Ca2NiMoO6 (Fm-3m) | PBEsol (remark: doubtful) | reciprocal of the direction-averaged inverse hole effective mass 0.649 m0
ordered Sc0.75Al0.25N (R-3m), uniaxial [11-20] strain of -0.5% | LAK | reciprocal of the direction-averaged inverse hole effective mass 0.433 m0
ordered Na2AuSb0.5As0.5 (Amm2), +1.5% (100) biaxial strain | PBEsol | reciprocal of the direction-averaged inverse hole effective mass 0.300 m0
Sn2Zn5S6Se (R3m) | PBE (remark: doubtful: the gap is so narrow that the bands may be inverted) | reciprocal of the direction-averaged inverse hole effective mass 0.520 m0
cubic MgPb2TeO6 | r2SCAN | reciprocal of the direction-averaged inverse hole effective mass 0.966 m0
indium monoiodide (InI) (Cmcm), uniaxial [010] strain of +0.8% | r2SCAN | reciprocal of the direction-averaged inverse hole effective mass 0.277 m0 | ΔE vs. the undeformed cell 0.159 meV per atom | uniaxial normal stress (compression negative) 0.189 GPa
ordered Si0.25Ge0.75O2 (Immm) | LDA | reciprocal of the direction-averaged inverse hole effective mass 1.238 m0
zinc tin trioxide (ZnSnO3) (C2/m) | PBE (remark: doubtful: the differences between the cells may be largely numerical noise or rounding) | reciprocal of the direction-averaged inverse hole effective mass 3.040 m0
double perovskite Cs2AgInF6, uniaxial [001] strain of -1.5% | r2SCAN (remark: doubtful) | reciprocal of the direction-averaged inverse hole effective mass 2.106 m0
Bi2SSeTe (R3m) | PBE+D3(BJ) | reciprocal of the direction-averaged inverse hole effective mass 0.256 m0
InGa3Al2P6 (Cm), +0.8% (100) biaxial strain | PBE | reciprocal of the direction-averaged inverse hole effective mass 0.240 m0 | ΔE vs. the undeformed cell 1.388 meV per atom | mean biaxial stress (tension positive) 1.322 GPa
Mo4S2SeTe5 (Pm) | LDA | reciprocal of the direction-averaged inverse hole effective mass 1.413 m0
ordered BaHf0.25Zr0.25Ti0.5O3 (I4/mmm), +1% biaxial (001) strain at constant perpendicular cell length | PBEsol (remark: doubtful) | reciprocal of the direction-averaged inverse hole effective mass 1.207 m0
PbAl2ZrO6 (R32), at the lattice parameters of BaAl2ZrO6 | PBEsol | reciprocal of the direction-averaged inverse hole effective mass 1.338 m0
Cs3LuCl3Br3 (R3m) | PBE (remark: doubtful) | reciprocal of the direction-averaged inverse hole effective mass 2.736 m0
LuGaYN3 (Imm2) | RPBE | reciprocal of the direction-averaged inverse hole effective mass 0.392 m0
BeAl2P2S (P-6m2), at the lattice parameters of BeSc2P2S | r2SCAN (remark: doubtful) | reciprocal of the direction-averaged inverse hole effective mass 0.435 m0
Cd3MnTe4 (Pmm2), +3% (001) biaxial strain | r2SCAN+rVV10 | reciprocal of the direction-averaged inverse hole effective mass 0.295 m0 | maximum local spin moment 4.416 μ_B
ordered W0.5Mo0.5O3 (P21/m) | rev-vdW-DF2 | reciprocal of the direction-averaged inverse hole effective mass 1.742 m0
alpha-cristobalite gallium(III) phosphate, uniaxial [010] strain of +0.8% | PBEsol | reciprocal of the direction-averaged inverse hole effective mass 3.515 m0 | ΔE vs. the undeformed cell 0.103 meV per atom | uniaxial normal stress (compression negative) 0.257 GPa
orthorhombic antimony sesquioxide (Pccn) | PBEsol | reciprocal of the direction-averaged inverse hole effective mass 0.810 m0
ordered HfS0.6Se1.4 (Cm) | rev-vdW-DF2 | reciprocal of the direction-averaged inverse hole effective mass 0.264 m0
NaLiY2S4 (Cm) | LDA | reciprocal of the direction-averaged inverse hole effective mass 0.495 m0
pyrochlore lanthanum dititanate (Fd-3m) | PBE (remark: doubtful) | reciprocal of the direction-averaged inverse hole effective mass 0.658 m0